| compound | space group | case | theory | remark | result |
|---|---|---|---|---|---|
| ZnTe | F-43m | interstitial Ag | r2SCAN+rVV10 with HSE06 band edges | a lower state may be missing | highest stable charge 1 e |
| TaIr | Pmma | J ∥ [010] on (100), single crystal, Fuchs-Sondheimer-type diffuse surfaces with p = 0 | PBEsol + a Boltzmann size-effect model | not checked against measurements; its bulk resistivity comes from a calculation that missed its lab check; the lattice has imaginary phonons at 295 K in one or more functionals | square-wire resistivity at 295 K (5 nm wide) 32.9 μΩ cm; square-wire resistivity at 295 K (10 nm wide) 29.1 μΩ cm; square-wire resistivity at 295 K (20 nm wide) 27.1 μΩ cm |
| bixbyite In2O3 | Ia-3 | Bi on In's site, charge +1, spin 1/2, on the In site with 6 O at a mean 2.19 Å, about C2 symmetry, nucleus: O with 3 In at 2.17 to 2.26 Å and 1 Bi at 2.23 Å, 2.23 Å from the atom with the most spin, mean of 2 alike | PBEsol on HSE06 geometries | the sign means little, as η is near 1 | quadrupole coupling eQVzz/h of ¹⁷O -2.39 MHz |
| a-Ga2O3 | - | Ga atom (neighbours O at 1.85, 1.87 and 1.87 Å; nearest metal Ga at 2.66 Å; 1.19 Å from the defect) with the most spin in its sphere at an O vacancy with one H 3.0 Å away (charge 0; as H on metal; the missing O was bonded to 3 Ga; the metals nearest to the vacant site are Ga at 1.2 Å, Ga at 1.8 Å, Ga at 2.5 Å, Ga at 3.1 Å and Ga at 3.2 Å) | HSE06 on r2SCAN geometries | not checked against measurements; a learned potential made the glass; this method's Ga and In couplings were 30 to 70% too small in two measured radicals; the isotropic part lacks core polarization; this form is never the stable one in HSE06 | isotropic ⁶⁹Ga hyperfine coupling 2330 MHz; principal ⁶⁹Ga hyperfine value (smallest in size) 2245 MHz; principal ⁶⁹Ga hyperfine value (middle in size) 2247 MHz; principal ⁶⁹Ga hyperfine value (largest in size) 2497 MHz |
| GaN(10-10), with one F on each top Ga and one H on each top N | - | band of the antisymmetric Ga-N stretch of NH bonded to three Ga (11 modes per cell), in-plane cell area of 1.0 nm² | DFT (PBEsol) | not checked against measurements; less sure, as it couples to atoms that were held | infrared intensity (per cell, field normal to the surface) 1.8 km/mol |
| InP | - | H_i–S_P, charge 0, C3v symmetry, local vibrational mode: the highest of 4 found about its light atoms, mainly a stretch of In-H | HSE06 at r2SCAN's lattice | the structure may be metastable in r2SCAN; rough, as the stretch pulls hard on its neighbours | harmonic wavenumber (64-site cell, one k-point) 1357 cm-1 |
| •C≡Si3 defect near the Al2O3/4H-SiC(0001) interface | - | 0.9 Å into the 4H-SiC from interface 2, the C face, (000-1), of 4H-SiC against Al2O3, total charge +1, reaction: C-H → bare C + H in a nearby bond | HSE06 + transition-state theory with a kT/h prefactor | one path at one site in one model; the bonds that change differ from those named; this method missed its lab check | log10 of the zero-point-corrected reverse rate per second (at 125 °C) -18.4; log10 of the zero-point-corrected reverse rate per second (at 400 °C) -5.4 |
| unpassivated diamond (100) 2×1 with symmetric dimers | - | C atom (in C2H5O; bonded to 2 H, O and C) of reacted EtOH (split into C2H5O (on C) and H (on C)), surface coverage 0.99 nm⁻² | HSE06 ΔSCF on r2SCAN+rVV10 geometries | other products may be lower | core-level C 1s binding energy (from the vacuum level of the adsorbate-free surface, calibrated to one measured line) 291.66 eV; core-level C 1s binding-energy shift (relative to the substrate's own line) 0.66 eV |
| GaSb | - | Fe_i defect, μi = μi(pure element) for every species | rev-vdW-DF2 with HSE06 band edges | an unsure finite-size correction; a lower state may be missing; not checked against measurements | formation energy with Fermi level in mid gap 2.39 eV; most stable charge with Fermi level in mid gap 1 e |
| dissociation of adsorbed Si3H8 into SiH3SiH2SiH2* and H* on Si-terminated NbSi2(10-12) bearing 7.8 CH3 per nm² | - | in-plane cell area 1.53 nm² | harmonic transition-state theory on r2SCAN+rVV10//rev-vdW-DF2 | the same calculation in rev-vdW-DF2 missed its lab check on clean surfaces' barriers; the surface itself rearranges; may include a further rebuilding of the surface; getting through the layer probably has a higher barrier | log10 of the reaction probability per collision from the gas (300 °C, if the layer doesn't block it) -2.0 |
| gas-phase conversion of MoOF4 to MoO(SiHCl2)F3 via silylation by SiH2Cl2 with release of HF | - | - | transition-state theory with Eckart tunneling on ωB97M-V//ωB97X-D3(BJ) (ωB97X-V for some structures) | not checked against measurements | log10 of the reaction probability per collision (100 °C, high-pressure limit) -32.3; log10 of the reaction probability per collision (200 °C, high-pressure limit) -26.6; log10 of the reaction probability per collision (300 °C, high-pressure limit) -22.8; log10 of the reaction probability per collision (400 °C, high-pressure limit) -20.1 |
| polar Pca2₁ Hf0.5Zr0.5O2 containing Zn on 3.12% of cation sites together with compensating O-site vacancies on 1.56% of O sites | - | lattice-matched to the polar phase's (111) plane under -2% biaxial strain, own minimum-energy orientation, cation disorder from a single Zr16Hf15ZnO63 SQS | r2SCAN+rVV10 | - | mean Bader charge of Zn 1.38 e; mean Bader charge of Hf 2.72 e; mean Bader charge of Zr 2.69 e; mean Bader charge of O -1.35 e |
| otherwise clean Si(001)-2×1, with its top three layers of Ge | - | reaction Cl* + H* → HCl(g) (recombinative desorption) at the two atoms of one dimer (Ge-Cl and Ge-H), A = 2.36 nm² per surface cell | rev-vdW-DF2//r2SCAN+rVV10 | not checked against measurements | reaction energy (to the adsorbed products, before desorption) 1.30 eV; desorption energy of the gaseous product 0.25 eV |
| Os | P63/mmc | Mg on Os's site | RPBE on r2SCAN geometries | not checked against measurements | solution energy (against bulk Mg) 1.11 eV |
| GeSe (amorphous) | - | reaction Ge-Ge + H2S → Ge-SH + H-Ge of one molecule with one Ge-Ge bond, at one 2.6 Å bond picked as typical, with the attacked Ge bonded to 3 Se and 1 Ge, and the leaving Ge to 2 Se and 1 Ge at angles of 94° and 103° to the bond, at the transition state | r2SCAN+rVV10 | a learned potential made the glass; the attacked bond doesn't fully break | imaginary wavenumber with the rest of the glass held still 731 cm-1; distance from the attacked Ge to the leaving Ge 2.57 Å; distance from the attacked Ge to the molecule's S 2.53 Å; distance from the molecule's S to the transferred H 1.88 Å; distance from the leaving Ge to the transferred H 1.65 Å |
| vacancy-compensated Mg-doped wurtzite AlN (Mg on 18.8% of cation sites, vacancies on 6.25% of N sites) | - | no applied stress, one quasirandom Al39Mg9N45 supercell, single-domain homogeneous reversal by way of the h-BN-type structure | r2SCAN meta-GGA | - | spontaneous polarization (half the charge switched along c) 111.4 μC/cm² |
| amorphous In-Ga mixed oxide with a molar In-to-Ga ratio of 1:2 | - | O atom (bonded to 1 In and 2 Ga; 3.67 Å from the defect) at an O vacancy (charge +2; the missing O was bonded to 3 Ga; nearest metals Ga at 1.8 Å, Ga at 2.1 Å, Ga at 2.8 Å, In at 3.1 Å and Ga at 3.5 Å) | r2SCAN meta-GGA | such values missed their lab check; a learned potential made the glass | quadrupole coupling C_Q of ¹⁷O 4.76 MHz; field-gradient asymmetry η 0.54 |
| single Sb adatom on clean Si(100)-p(2×2) with buckled dimers | - | - | transition-state theory on HSE06//r2SCAN+rVV10 with r2SCAN+rVV10's prefactor | the same calculation in r2SCAN+rVV10 missed its lab check on barriers; the adatom is metastable, as it's lower once it enters or rearranges the surface | rate per path of hopping in the easiest direction (25 °C) 130 s⁻¹; rate per path of hopping in the easiest direction (100 °C) 14000 s⁻¹; rate per path of hopping in the easiest direction (250 °C) 3e+06 s⁻¹; rate per path of hopping in the easiest direction (400 °C) 5.8e+07 s⁻¹ |
| sp²-hybridized amorphous BN | - | reaction B-N + H2S → B-SH + H-N of one molecule with one B-N bond, one site selected for a low-lying transition state and product, d(B–N) = 1.48 Å, ∠B–N–B = 102° and 143° involving this bond, attacked B with 3 N neighbors, leaving N with 3 B | transition-state theory on r2SCAN+rVV10 | not checked against measurements; the glass is a bond-switching model; may be several orders of magnitude too high; the highest of 2 saddles; no tunnelling or back reaction | log10 of the rate constant in s⁻¹ (once the molecule is beside the bond, 25 °C) 1.0; log10 of the rate per bond in s⁻¹ (in equilibrium with the gas at 1 bar, 25 °C) 0.9 |
| a free-standing (110) film of 6 cation layers cut from rutile (P42/mnm) TiO2 | - | 2×1 cell, bare, doped with 2 Nd for Ti and 1 O vacancy per 38 Å² cell, dopants in the second cation layer | one-shot HSE06 on r2SCAN+rVV10 orbitals and geometries | not checked against measurements; one-shot gaps come out too wide in this compound; the k-mesh can miss a band edge; 4f levels left out | electron affinity (face near the dopants) 4.51 eV; electron affinity (far face) 4.34 eV; calculated band gap (counting any surface states) 3.98 eV |
| rhombohedral LaAlO3 | R-3c | B_La defect | DD-RSH-CAM | r2SCAN misplaces the host's 4f levels; a lower state may be missing; the host's gap may be too wide | transition level above valence band (+1/0) 1.35 eV; transition level below conduction band (+1/0) 5.07 eV; transition level above valence band (0/-2) 5.84 eV; transition level below conduction band (0/-2) 0.58 eV |
| cubic Y2O3 | Ia-3 | Cu_Y defect, Y site with O coordination number 6 and average bond distance 2.28 Å, supercell moment 2 μB for charge +2, 1 μB for charge +1 | DD-r2SCAN | the same atoms are lower as another defect; such values missed their lab check | relaxation energy (charge +2, from the geometry of charge +1) 1.27 eV; Huang Rhys factor (charge +2, from the geometry of charge +1) 33; effective phonon energy (charge +2, along the +2/+1 configuration coordinate) 34 meV; relaxation energy (charge +1, from the geometry of charge +2) 1.30 eV; Huang Rhys factor (charge +1, from the geometry of charge +2) 31; effective phonon energy (charge +1, along the +2/+1 configuration coordinate) 37 meV |
| aminated monoclinic HfO2(001) slab with 3.8 NH2 and 3.8 OH per nm², both in bridge sites | - | C atom (bonded to 2 H, O and C) of intact adsorbed EtOH, surface coverage 0.95 nm⁻² | PBEsol ΔSCF on r2SCAN+rVV10 geometries | its lab check passed, but had no case like this; the surface is metastable, as it has a lower form | core-level C 1s binding energy (from the vacuum level of the adsorbate-free surface, calibrated to one measured line) 291.69 eV |
| Fe monomer at a close-packed step on Au(100) | - | - | RPBE | the same calculation in r2SCAN+rVV10 missed its lab check on metal adatoms | adsorption energy at the step's foot, from the free atom (negative if bound) -3.065 eV |